Compound & Space group & System & Method & Remark & Result \\
\hline
substitutional Mo on Si sites at the (113) twin boundary in C54 TiSi2 & - & 2.79 solute atoms nm⁻², cell setting with a shortest and c longest & r²SCAN + Landauer transport & this method missed its lab check on pure metals' clean boundaries; may not be converged & specific resistance added to the clean boundary's 0.13 fΩ m²; specific resistance 1.80 fΩ m²; mean electron reflection probability 51.9 %; Landauer conductance per area 0.2888 ×10¹⁵ S/m² \\
Rh & Fm-3m & step along [1-10] on the (110) surface, unreconstructed, one layer high, from the vicinal (3 3 -1) surface with terraces 5.7 Å wide & r²SCAN+rVV10 on rescaled PBEsol geometries & this method missed its lab check; not converged with the slab's thickness or the k-mesh; run without spin, though a magnetic state lies lower & step formation energy per period 19 meV; step formation energy per length 7.0 meV/Å \\
amorphous In-Ga-Zn oxide (In:Ga:Zn = 1:1:2) & - & O atom (of a hydroxyl; neighbours Ga at 1.85 Å (which has 4 O), Zn at 2.20 Å (4 O), In at 2.22 Å (5 O); H at 1.015 Å; 1.01 Å from the defect) at interstitial H (charge +1; as a hydroxyl; nearest metals Ga at 2.5 Å, In at 2.7 Å, Zn at 2.7 Å, Zn at 2.7 Å and Zn at 2.9 Å) & HSE06 on r²SCAN geometries & such values missed their lab check; a learned potential made the glass & quadrupole coupling C_Q of ¹⁷O -4.55 MHz; field-gradient asymmetry η 0.66 \\
cubic Y2O3 & Ia-3 & Co(Y) defect, Y site type: 6 × O at mean 2.28 Å, spin polarization 3 μB at q = -1 and 2 μB at q = -2, metastable minimum used for q = -1 & HISS & one vibration describes it poorly; such barriers missed their lab check, and real ones can be far lower & classical capture barrier from the configuration-coordinate curves (electron capture at charge -1) 0.18 eV; Marcus capture barrier (electron capture at charge -1) 0.12 eV \\
cubic BN & - & Pd(B) defect & r²SCAN with HSE06 band edges & a charge may not be stable & lowest stable charge -3 e \\
cubic BN (F-43m) doped with C on 1.56% of the B sites (1.3×10²¹ cm⁻³) & - & ordered neutral dopants, r2SCAN lattice parameters of the pristine host, site symmetry 3m, spin-orbit coupling neglected & LAK on r²SCAN geometries & not checked against measurements & share of the conduction band edge on C 5.1 %; spin splitting of the conduction band edge (minority minus majority) -0.145 eV \\
SiH3SiHSiH3 adsorbed on the silicon-terminated (112) face of tetragonal MoSi2 already covered with 14.5 fluorine atoms per square nanometer & - & A = 1.24 nm² & r²SCAN+rVV10//rev-vdW-DF2 & the same calculation in rev-vdW-DF2 missed its lab check on clean surfaces; the surface itself rearranges; the layer rearranges into a higher form than its reference, and a lower one may exist; the layer has a lower arrangement that the search missed; may include a further rebuilding of the surface & formation energy (against SiH4(g) and H2(g)) 0.16 eV; change in adsorption energy from the clean surface (positive if weaker) 1.25 eV \\
otherwise adsorbate-free Si(001)-2×1 at +1.5% in-plane strain & - & reaction SiH2Cl* → SiH2* + Cl* (decomposition of an adsorbed fragment; the group's Cl moves to a surface Si atom that is three or more bonds from its site, and its Si atom bonds to a surface Si atom that is two bonds from its site) at the two atoms of one dimer (Si-SiH2Cl and Si-Cl), surface supercell of 2.44 nm² & rev-vdW-DF2//r²SCAN+rVV10 & not checked against measurements; the reference surface relaxed to a lower form & reaction energy (to the product, at the best site found) -0.65 eV \\
amorphous indium-zinc oxide (1:2 In:Zn) & - & In atom (bonded to 5 O at 2.08 to 2.20 Å), quenched, defect-free, sample ID 3 & HSE06 on r²SCAN geometries & such values missed their lab check, which had only other elements; a learned potential made the glass & quadrupole coupling C_Q of ¹¹⁵In -200 MHz \\
Si-Si oxidation in the Si(OH)3-SiH(SiH3)2 silicon cluster model by H2O2(aq) & - & 3 more waters included explicitly, 1 mol dm⁻³ etchant, oxidation proceeds stepwise & ωB97M-V/SMD//B3LYP-D4 & this method missed its lab check & Gibbs energy barrier at 25 °C (largest rise from the reactants or any minimum reached first) 103.0 kJ/mol; log10 of the Eyring rate per bond in s⁻¹ (25 °C, 1 mol/L of etchant) -5.3; log10 of the second-order Eyring rate constant per bond in L mol⁻¹ s⁻¹ (25 °C, dilute limit) -5.3 \\
amorphous indium-zinc oxide (5:1 In:Zn) & - & O atom (bonded to 2 In and 1 Zn at 1.89 to 2.12 Å), quenched, defect-free, sample ID 4 & HSE06 on r²SCAN geometries & such values missed their lab check; a learned potential made the glass & quadrupole coupling C_Q of ¹⁷O 6.66 MHz \\
Mg3CdTe4 & P-43m & vanadium substitutional on Mg, chemically ordered alloy & HSE & this method missed its lab check on levels & zero phonon line (electron capture at charge +1) 1.79 eV; relaxation energy (electron capture at charge +1) 0.35 eV; mean phonon energy (electron capture at charge +1) 21 meV; lower bound on the Huang Rhys factor (electron capture at charge +1) 16.6; classical barrier to nonradiative capture (electron capture at charge +1) 1.52 eV; emission peak if radiative (electron capture at charge +1) 1.45 eV \\